We ran r2SCAN on Ba3Pd3Ga in C2/m (remark: metallic, and in good metals electrons carry most of the heat) and found that its Pugh's ratio B/G is 2.38, its longitudinal wave velocity is 2.71 km s⁻¹, its speed of sound (transverse waves) is 1.41 km s⁻¹, its average sound velocity is 1.58 km s⁻¹, its Debye temperature θ_D is 152 K and its minimum lattice thermal conductivity is 0.32 W m-1 K-1.
We ran r2SCAN+rVV10 on Sr6PN2 in R-3 and found that its minimum strontium–nitrogen bond distance d_min is 2.58 Å and its minimum strontium–phosphorus bond distance d_min is 3.00 Å.
We ran r2SCAN+rVV10 on SbAsF8 in P21/m, no. 11 and found that its effective mass of electrons along the crystallographic c axis is 0.41 mₑ, its effective mass of electrons normal to the (100) plane is 1.1 mₑ and its electron effective mass along b is 2.7 mₑ.
When Li3Tl2I5 in C2/m, no. 12 is calculated with r2SCAN+rVV10 shifted to the HSE06 gap, the RI at 589 nm (20° from the c axis) is 2.23, the RI at 589 nm (along b) is 2.25 and the principal refractive index at 589 nm (48° from a) is 2.26.